PBEsol predicts that CdGeCl₆ (No. 148) (in the unit cell of CdSnCl₆) (remark: doubtful) has a directionally averaged hole effective mass (harmonic mean) of 1.865 m_e.
r2SCAN predicts that Bi₂CaO₆ (No. 162) (under biaxial strain of +0.5% in the (101̄0) plane) (remark: doubtful) has a directionally averaged hole effective mass (harmonic mean) of 3.652 m_e.
rVV10 gives Kr (No. 225) ((111) plane strained biaxially by +3%, remaining dimensions unchanged) a directionally averaged hole effective mass (harmonic mean) of 1.761 m_e, a total energy per atom referenced to zero strain of 1.587 meV/atom and a mean in-plane stress σ∥ (positive = tensile) of 0.324 GPa.
WC gives Sn₂CoLi₄S₇ (No. 5) (remark: doubtful: the result may owe much to the strain of another method's geometry) a directionally averaged hole effective mass (harmonic mean) of 4.000 m_e.
PBEsol+D3(BJ) gives Mg₇PbS₆Se₂ (No. 156) (remark: doubtful) a directionally averaged hole effective mass (harmonic mean) of 0.756 m_e.
AK13 predicts that Mo₂ZrO₈ (No. 164) has a directionally averaged hole effective mass (harmonic mean) of 5.215 m_e.
r2SCAN predicts that PbCsSiO₃F (No. 187) has a directionally averaged hole effective mass (harmonic mean) of 0.815 m_e.
r2SCAN predicts that Ag₆SbPTe₆ (No. 160) has a directionally averaged hole effective mass (harmonic mean) of 0.316 m_e.